Calculated properties

Within r²SCAN, Ir₂NiSr₂ (#71) is found to have a mean Bader charge on strontium atoms of 1.31 e, a mean Bader charge on nickel atoms of -0.32 e and a mean Bader charge on iridium atoms of -1.15 e.
Within r²SCAN, LaRhZn (Pnma) is found to have a La 5d partial density of states at the Fermi level per eV per La atom of 0.69, a La 4f partial density of states at the Fermi level per eV per La atom of 0.088, a Rh 4d partial density of states at the Fermi level per eV per Rh atom of 0.27 and a Zn 3d partial density of states at the Fermi level per eV per Zn atom of 0.008.